Simulation summary

[anisotropic Eliashberg theory in r²SCAN] In3S4 [P3m1]: r2SCAN superconducting critical temperature from the anisotropic Eliashberg equations = 0.5 K